## Sr2NH [P-3m1], on the lattice of Ba2NH
r²SCAN results
remark: without LO-TO splitting
maximum zone-center phonon frequency (no LO-TO splitting): 574 cm^-1

## indium gallium aluminum antimonide In2GaAl2Sb5 [R3m, #160]
PET-MAD-S 1.6 (machine-learned potential) results
remark: without LO-TO splitting
maximum zone-center phonon frequency (no LO-TO splitting): 317 cm^-1